Computed values

| formula | symmetry | case | theory | remark | result |
|---|---|---|---|---|---|
| NiPtGe2 | P21/m | - | r2SCAN | - | H adsorption energy (r2SCAN) -0.343 eV |
| tetragonal Ho2Ni2In | P4/mbm | - | r2SCAN | - | volume 19.3 Å³/atom |
| η-W3Mn3C | - | - | r2SCAN | - | magnetic moment per atom 0.44 μ_B/atom |
| hexagonal Zr6FeAl2 | P-62m | (11-20) slab | r2SCAN+rVV10 | - | surface energy 1.90 J/m² |
| monoclinic ZnNiTe3O8 | C2 | - | r2SCAN+U | - | shear modulus G 30 GPa; E 76 GPa |
| rhombohedral GaSiSe | R-3m | - | r2SCAN | - | magnetic moment per atom 0.00 μ_B/atom |
| monoclinic MgVSi2O6 | C2/c | - | BEEF-vdW | - | maximum local moment m_max 2.19 Bohr magnetons; magnetization 0.00 T; energy of the lowest non-ferromagnetic order relative to the ferromagnetic state -95 meV per magnetic atom |
| 2H-tungsten diselenide | - | - | vdW-DF-cx | - | area-normalized exfoliation energy 24.2 meV/Å²; depth of the highest occupied state below the vacuum level in an isolated layer 5.22 eV; isolated-layer net areal moment density m/A 0 μB per nm²; computed ΔE (lowest direct gap − fundamental gap, free-standing 1L) 0.02 eV; computed E_g(monolayer) − E_g(bulk) 0.73 eV |
| trigonal MnZrI6 | P-31c | (2-1-16) slab | r2SCAN+rVV10 | - | surface energy 0.19 J/m² |
| tetragonal In2GeS | I-42d | (1 0 2) slab | r2SCAN+rVV10 | - | surface energy 0.67 J/m² |
| tetragonal Pt8Te | I4/mmm | (1 0 1) slab | r2SCAN | - | surface energy 1.21 J/m² |
| S8O | Pca21 | (011) surface | r2SCAN+rVV10 | - | surface energy 0.17 J/m² |
| M-fergusonite terbium niobate | - | - | HSE06 | 4f levels left out | computed bandgap 5.24 eV |
| trigonal ScCrTeO6 | P-31c | neutral O vacancy (V_O) | r2SCAN | - | vacancy-induced change in total magnetic moment 0.00 Bohr magnetons |
| tetragonal Y2MgNi2 | P4/mbm | (1 0 0) slab, spin polarization neglected | r2SCAN | - | surface energy 1.30 J/m² |
| trigonal In2BiSe | P-3m1 | (11-20) slab | r2SCAN+rVV10 | - | E_vac − E_VBM 4.65 eV |